DFT results

Formula; Theory; Nearest-neighbour C_ads–Ir_surf distance [Å]; Nearest-neighbour O_ads–Ir_surf distance [Å]; r(C–H) within the adsorbate [Å]; r(C–O) within the adsorbate [Å]
HCO adsorbed on Ir(111); rev-vdW-DF2; 1.95; 2.15; 1.11; 1.26